First-principles data

crystal  space group  system  method  remark  result
tetragonal La$_{2}$ZnPbO$_{6}$  P4/mmm  -  DFT (PBEsol)  -  crystal density 7.873 g/cm³; nearest-neighbor distance averaged over all atoms 2.154 Å; length of lattice vector a 4.069 Å; cell parameter along the c axis 8.235 Å; Pb-site bond length averaged over the 6 nearest neighbours 2.061 Å
hexagonal ordered Sn$_{0.5}$Si$_{0.5}$C  P$\bar{6}$m2  -  rev-vdW-DF2  -  reciprocal of the direction-averaged inverse hole effective mass 0.596 m0; G$_{Hill}$ 34.93 GPa; Hill-averaged Young's modulus 90.58 GPa; elastic stiffness c11 356.0 GPa; elastic stiffness c12 171.8 GPa
ZrTi6PtSi8  Pm  +0.75% uniaxial strain along [001]  r2SCAN meta-GGA  -  distance from silicon to the furthest atom in its first coordination sphere 3.249 Å; mean strain normal to the load axis -0.223 %
rhombohedral La$_{2}$FeBiO$_{6}$  R$\bar{3}$  -  r2SCAN meta-GGA  not the ground state  maximum local spin moment 4.096 μB